DFT results

r2SCAN on HSE06 geometries gives Ge on the Si site neighboring Mg on the Si site in alpha-quartz SiO2 in P3_221 (charge -1, spin 1/2, about C1 symmetry, nucleus: Mg with 4 O at 1.83 to 1.97 Å, part of the defect, 1.97 Å from the atom with the most spin) (remark: HSE06, which gave the structure, may spread the hole too far) a ²⁵Mg quadrupolar coupling constant C_Q of 16.9 MHz and a ∫(ρ↑ − ρ↓) dV over the atom's Voronoi cell of -0.009 electrons.